Simulation summary

According to DFT-HSE06, VRuCu2 (P4/mmm, no. 123) has a theoretical band gap of 0.00 eV.

At the DFT-HSE06 level, Ga4C3 (R-3m, no. 166) (+0.8% (0001) biaxial strain) shows a volume of 12.5 Å³ per atom.

At the DFT (LDA) level, NbCd2Ag (P4/mmm, no. 123) shows a density of states within about 0.2 eV of the Fermi level of 0.518 states/eV per atom and a mean Fermi velocity of 5.724 10⁵ m/s.

At the SevenNet-0 (machine-learned potential) level, Y3PtGa3Si2 (P-62m, no. 189) shows an elastic constant C44 of 32.99 GPa, a Poisson's ratio (Hill average) of 0.384, a longitudinal speed of sound in a polycrystal of 4.020 km/s, a transverse speed of sound in a polycrystal of 1.742 km/s and an elastic Debye temperature of 217.2 K.

According to DFT-PBEsol, Na3Ba2CaP2Bi (Amm2, no. 38) has a bulk modulus of 34 GPa.

According to PET-OMAD-S (machine-learned potential), Pb4SSe2Te (C2/m, no. 12) has a formation energy of -0.48 eV per atom.

According to TM, Zr6HfAl (P-6m2, no. 187) has a theoretical band gap of 0.00 eV.

According to SCAN, Ta2HfSiC4 (P3m1) (remark: doubtful: it includes the strain energy of another functional's geometry) has a formation energy of -0.11 eV per atom.

According to vdW-DF3-opt2, CdMg2S2Se (Imm2, no. 44) has a mean electron effective mass of 0.20 electron masses.

According to DFT-PBEsol, Pd3TeS3Se2 (Cm, no. 8) has a volume of 18.5 Å³ per atom.

According to DFT-PBEsol, K2Ba2BiSb (P-4m2, no. 115) (superlattice with a 1 + 1 repeat) has a formation energy of -0.73 eV per atom.

At the MACE-MPA-0 (machine-learned potential) level, NaGaSe2O8 (C2/m) shows a formation energy of -1.23 eV per atom.

According to DD-RSH-CAM, BeCdSSe (Pmc2_1, no. 26) has a theoretical smallest direct gap of 3.435 eV.

According to PBEsol+D3(BJ), SnS2 (Pna21) (remark: doubtful: it relaxed to a cell whose proportions differ from the given one's by over 8%) has a volume of 24.3 Å³ per atom.

According to rev-vdW-DF2, TiTaCN (P31m, no. 157) (lattice fixed to that of VTaCN) has a density of states within about 0.4 eV of the Fermi level of 0.427 states/eV per atom.

At the vdW-DF-C09 level, CuSiSO2 (Pmc2_1, no. 26) (under 1 GPa) (remark: doubtful: the run may have ended in a false, metastable or unconverged electronic or spin state) shows a net magnetic moment of 0.00 μB per atom.

At the DFT-PBEsol level, Ba2Y2Ag2SeS5 (Cm, no. 8) (lattice fixed to that of Ba2La2Ag2SeS5) (remark: without LO-TO splitting) shows a highest zone-center phonon frequency of 255 cm⁻¹.

According to WC, Ta3W (P2/m) has a theoretical band gap of 0.00 eV.

According to DFT-HSE06, Ag3CuAl4 (P4/mmm, no. 123) has a density of states within about 0.2 eV of the Fermi level of 0.314 states/eV per atom.

At the DFT-PBEsol level, Pt4Ag (C2/m) shows a density of states within about 0.4 eV of the Fermi level of 1.189 states/eV per atom.

At the TPSS level, TaNbTi2C2 (P3m1, no. 156) shows a volume of 13.4 Å³ per atom.

According to HSE12s, TaNbAu2 (P4/mmm, no. 123) (lattice fixed to that of TaNbPd2) has a theoretical band gap of 0.00 eV.

At the DFT-r2SCAN level, LiBeP (R-3m, no. 166) shows a formation energy of -0.63 eV per atom.

At the HISS+SOC level, SrNiSeO6 (P312, no. 149) shows a volume of 11.9 Å³ per atom.